La8GaAl2 in C2/m | r2SCAN meta-GGA | electric field gradient (EFG) Vzz at gallium nuclei: -4.00 ×10²¹ V/m² | EFG asymmetry parameter η at the Ga site: 0.96 | magnitude of the Ga quadrupole coupling constant: 16.5 MHz | frequency of the uppermost Ga NQR line: 9.44 MHz | electric field gradient (EFG) Vzz at aluminum nuclei: -1.33 ×10²¹ V/m² | EFG asymmetry parameter η at the Al site: 0.47
Sc2TiRu2 in Cmmm, orthorhombic | r2SCAN meta-GGA | electric field gradient (EFG) Vzz at scandium nuclei: 0.85 ×10²¹ V/m² | EFG asymmetry parameter η at the Sc site: 0.45 | magnitude of the Sc quadrupole coupling constant: 4.53 MHz | frequency of the uppermost Sc NQR line: 0.950 MHz | electric field gradient (EFG) Vzz at titanium nuclei: -1.05 ×10²¹ V/m² | EFG asymmetry parameter η at the Ti site: 0.04
UGeH in Cmcm | r2SCAN meta-GGA | electric field gradient (EFG) Vzz at germanium nuclei: -10.2 ×10²¹ V/m² | EFG asymmetry parameter η at the Ge site: 0.18 | magnitude of the Ge quadrupole coupling constant: 48.4 MHz | frequency of the uppermost Ge NQR line: 8.05 MHz | electric field gradient (EFG) Vzz at hydrogen nuclei: -0.16 ×10²¹ V/m² | EFG asymmetry parameter η at the H site: 0.02
Na3H2Cl in P-3m1, trigonal | r2SCAN meta-GGA | electric field gradient (EFG) Vzz at hydrogen nuclei: -0.023 ×10²¹ V/m² | EFG asymmetry parameter η at the H site: 0.00 | magnitude of the H quadrupole coupling constant: 0.0016 MHz | frequency of the uppermost H NQR line: 0.0012 MHz | electric field gradient (EFG) Vzz at chlorine nuclei: 3.66 ×10²¹ V/m² | EFG asymmetry parameter η at the Cl site: 0.00
SnV5(PO4)6 in P1, triclinic | r2SCAN+U | electric field gradient (EFG) Vzz at tin nuclei: 1.85 ×10²¹ V/m² | EFG asymmetry parameter η at the Sn site: 0.56
copper iodate in P21, monoclinic | r2SCAN meta-GGA | electric field gradient (EFG) Vzz at copper nuclei: -16.5 ×10²¹ V/m² | EFG asymmetry parameter η at the Cu site: 0.09 | magnitude of the Cu quadrupole coupling constant: 87.7 MHz | frequency of the uppermost Cu NQR line: 43.9 MHz
MnCl2·4H2O in P21/c | r2SCAN+U+rVV10 | electric field gradient (EFG) Vzz at manganese nuclei: 0.61 ×10²¹ V/m² | EFG asymmetry parameter η at the Mn site: 0.05 | magnitude of the Mn quadrupole coupling constant: 4.90 MHz | frequency of the uppermost Mn NQR line: 1.47 MHz
Pd8Ge2Si in C2/m, monoclinic | r2SCAN meta-GGA | electric field gradient (EFG) Vzz at germanium nuclei: -2.66 ×10²¹ V/m² | EFG asymmetry parameter η at the Ge site: 0.45 | magnitude of the Ge quadrupole coupling constant: 12.6 MHz | frequency of the uppermost Ge NQR line: 2.07 MHz | electric field gradient (EFG) Vzz at silicon nuclei: -0.76 ×10²¹ V/m² | EFG asymmetry parameter η at the Si site: 0.66
Sr2SnGeN in P21/m, monoclinic | r2SCAN+rVV10 | electric field gradient (EFG) Vzz at nitrogen nuclei: 3.52 ×10²¹ V/m² | EFG asymmetry parameter η at the N site: 0.40 | magnitude of the N quadrupole coupling constant: 1.74 MHz | frequency of the uppermost N NQR line: 1.48 MHz
Cs3AcF7 in Cm, monoclinic | r2SCAN meta-GGA | electric field gradient (EFG) Vzz at actinium nuclei: 26.8 ×10²¹ V/m² | EFG asymmetry parameter η at the Ac site: 0.65
Sc3CuAl3 in Imm2, orthorhombic | r2SCAN meta-GGA | electric field gradient (EFG) Vzz at copper nuclei: 4.52 ×10²¹ V/m² | EFG asymmetry parameter η at the Cu site: 0.01 | magnitude of the Cu quadrupole coupling constant: 24.1 MHz | frequency of the uppermost Cu NQR line: 12.0 MHz
Rb3MnNp2Te6 in C2/m, monoclinic | r2SCAN+rVV10 | electric field gradient (EFG) Vzz at manganese nuclei: 0.33 ×10²¹ V/m² | EFG asymmetry parameter η at the Mn site: 0.49 | magnitude of the Mn quadrupole coupling constant: 2.64 MHz | frequency of the uppermost Mn NQR line: 0.760 MHz
barium magnesium tantalate in P-3m1, trigonal | r2SCAN meta-GGA | electric field gradient (EFG) Vzz at magnesium nuclei: -0.138 ×10²¹ V/m² | EFG asymmetry parameter η at the Mg site: 0.00 | magnitude of the Mg quadrupole coupling constant: 0.666 MHz | frequency of the uppermost Mg NQR line: 0.200 MHz | electric field gradient (EFG) Vzz at tantalum nuclei: 3.17 ×10²¹ V/m² | EFG asymmetry parameter η at the Ta site: 0.00
BaAg2SnGe in P4/nmm | r2SCAN meta-GGA | electric field gradient (EFG) Vzz at germanium nuclei: 2.06 ×10²¹ V/m² | EFG asymmetry parameter η at the Ge site: 0.00 | magnitude of the Ge quadrupole coupling constant: 9.78 MHz | frequency of the uppermost Ge NQR line: 1.63 MHz
PdGeF6 in P-31c | r2SCAN meta-GGA | electric field gradient (EFG) Vzz at germanium nuclei: -0.39 ×10²¹ V/m² | EFG asymmetry parameter η at the Ge site: 0.00 | magnitude of the Ge quadrupole coupling constant: 1.87 MHz | frequency of the uppermost Ge NQR line: 0.312 MHz | electric field gradient (EFG) Vzz at fluorine nuclei: 15.9 ×10²¹ V/m² | EFG asymmetry parameter η at the F site: 0.31
Mg30FeCrO32 in Pmmm, orthorhombic | r2SCAN+U | electric field gradient (EFG) Vzz at iron nuclei: 16.6 ×10²¹ V/m² | EFG asymmetry parameter η at the Fe site: 0.06 | electric field gradient (EFG) Vzz at chromium nuclei: 9.80 ×10²¹ V/m² | EFG asymmetry parameter η at the Cr site: 0.69 | magnitude of the Cr quadrupole coupling constant: 35.5 MHz | frequency of the uppermost Cr NQR line: 19.1 MHz
silver(II) fluorosulfate in P-1, triclinic | r2SCAN+rVV10 | electric field gradient (EFG) Vzz at fluorine nuclei: 24.5 ×10²¹ V/m² | EFG asymmetry parameter η at the F site: 0.01
HfSeS in C2/m, monoclinic | r2SCAN+rVV10 | electric field gradient (EFG) Vzz at selenium nuclei: 0.71 ×10²¹ V/m² | EFG asymmetry parameter η at the Se site: 0.50 | electric field gradient (EFG) Vzz at sulfur nuclei: -0.95 ×10²¹ V/m² | EFG asymmetry parameter η at the S site: 0.40 | magnitude of the S quadrupole coupling constant: 1.60 MHz | frequency of the uppermost S NQR line: 0.821 MHz
YCoP in P63/mmc, hexagonal | r2SCAN meta-GGA | electric field gradient (EFG) Vzz at phosphorus nuclei: 2.82 ×10²¹ V/m² | EFG asymmetry parameter η at the P site: 0.00
Sr3Cu3Ga in C2/m, monoclinic | r2SCAN meta-GGA | electric field gradient (EFG) Vzz at gallium nuclei: 2.81 ×10²¹ V/m² | EFG asymmetry parameter η at the Ga site: 0.87 | magnitude of the Ga quadrupole coupling constant: 11.6 MHz | frequency of the uppermost Ga NQR line: 6.50 MHz
Hf2Nb2Al3 in P6/mmm, hexagonal | r2SCAN meta-GGA | electric field gradient (EFG) Vzz at hafnium nuclei: 8.76 ×10²¹ V/m² | EFG asymmetry parameter η at the Hf site: 0.00 | magnitude of the Hf quadrupole coupling constant: 714 MHz | frequency of the uppermost Hf NQR line: 153 MHz | electric field gradient (EFG) Vzz at niobium nuclei: 7.91 ×10²¹ V/m² | EFG asymmetry parameter η at the Nb site: 0.00
CaSnGe in P3m1 | r2SCAN meta-GGA | electric field gradient (EFG) Vzz at calcium nuclei: 1.14 ×10²¹ V/m² | EFG asymmetry parameter η at the Ca site: 0.00 | magnitude of the Ca quadrupole coupling constant: 1.12 MHz | frequency of the uppermost Ca NQR line: 0.240 MHz | electric field gradient (EFG) Vzz at tin nuclei: -9.69 ×10²¹ V/m² | EFG asymmetry parameter η at the Sn site: 0.00
LaAcTh2As4 in P2/m | r2SCAN+rVV10 | electric field gradient (EFG) Vzz at lanthanum nuclei: -1.39 ×10²¹ V/m² | EFG asymmetry parameter η at the La site: 0.30 | magnitude of the La quadrupole coupling constant: 6.90 MHz | frequency of the uppermost La NQR line: 1.47 MHz | electric field gradient (EFG) Vzz at actinium nuclei: -4.04 ×10²¹ V/m² | EFG asymmetry parameter η at the Ac site: 0.48
Cs(NH3)OH in C2/m, monoclinic | r2SCAN+rVV10 | electric field gradient (EFG) Vzz at cesium nuclei: 3.34 ×10²¹ V/m² | EFG asymmetry parameter η at the Cs site: 0.08 | magnitude of the Cs quadrupole coupling constant: 0.277 MHz | frequency of the uppermost Cs NQR line: 0.059 MHz | electric field gradient (EFG) Vzz at oxygen nuclei: 13.4 ×10²¹ V/m² | EFG asymmetry parameter η at the O site: 0.05
Ni2IrSe6 in C2/m, monoclinic | r2SCAN+rVV10 | electric field gradient (EFG) Vzz at nickel nuclei: 1.18 ×10²¹ V/m² | EFG asymmetry parameter η at the Ni site: 0.52 | magnitude of the Ni quadrupole coupling constant: 4.62 MHz | frequency of the uppermost Ni NQR line: 2.41 MHz
C5H4Br13Cu5N in P-1 | r2SCAN+rVV10 | electric field gradient (EFG) Vzz at nitrogen nuclei: 1.80 ×10²¹ V/m² | EFG asymmetry parameter η at the N site: 0.36 | magnitude of the N quadrupole coupling constant: 0.888 MHz | frequency of the uppermost N NQR line: 0.745 MHz
CaYGa2 in Amm2 | r2SCAN meta-GGA | electric field gradient (EFG) Vzz at calcium nuclei: -0.95 ×10²¹ V/m² | EFG asymmetry parameter η at the Ca site: 0.84 | magnitude of the Ca quadrupole coupling constant: 0.942 MHz | frequency of the uppermost Ca NQR line: 0.187 MHz | electric field gradient (EFG) Vzz at yttrium nuclei: -2.20 ×10²¹ V/m² | EFG asymmetry parameter η at the Y site: 0.15
Sr2Ni4ZnGe3 in P-4m2 | r2SCAN meta-GGA | electric field gradient (EFG) Vzz at strontium nuclei: -1.15 ×10²¹ V/m² | EFG asymmetry parameter η at the Sr site: 0.19 | magnitude of the Sr quadrupole coupling constant: 8.50 MHz | frequency of the uppermost Sr NQR line: 1.41 MHz | electric field gradient (EFG) Vzz at zinc nuclei: 3.27 ×10²¹ V/m² | EFG asymmetry parameter η at the Zn site: 0.00
MgScHf2N4 in Imma, orthorhombic | r2SCAN meta-GGA | electric field gradient (EFG) Vzz at magnesium nuclei: 0.03 ×10²¹ V/m² | electric field gradient (EFG) Vzz at scandium nuclei: 0.26 ×10²¹ V/m² | EFG asymmetry parameter η at the Sc site: 0.50 | magnitude of the Sc quadrupole coupling constant: 1.38 MHz | frequency of the uppermost Sc NQR line: 0.288 MHz
LaMgSn2 in P4/mmm, tetragonal | r2SCAN meta-GGA | electric field gradient (EFG) Vzz at lanthanum nuclei: -3.03 ×10²¹ V/m² | EFG asymmetry parameter η at the La site: 0.00 | magnitude of the La quadrupole coupling constant: 15.1 MHz | frequency of the uppermost La NQR line: 3.23 MHz | electric field gradient (EFG) Vzz at magnesium nuclei: 0.54 ×10²¹ V/m² | EFG asymmetry parameter η at the Mg site: 0.00
Y4Rh2In5 in P2/m, monoclinic | r2SCAN meta-GGA | electric field gradient (EFG) Vzz at rhodium nuclei: 12.4 ×10²¹ V/m² | EFG asymmetry parameter η at the Rh site: 0.54
C2H5Cu2N5O5S in P21/c, monoclinic | r2SCAN+rVV10 | electric field gradient (EFG) Vzz at sulfur nuclei: 1.98 ×10²¹ V/m² | EFG asymmetry parameter η at the S site: 0.80 | magnitude of the S quadrupole coupling constant: 3.32 MHz | frequency of the uppermost S NQR line: 1.83 MHz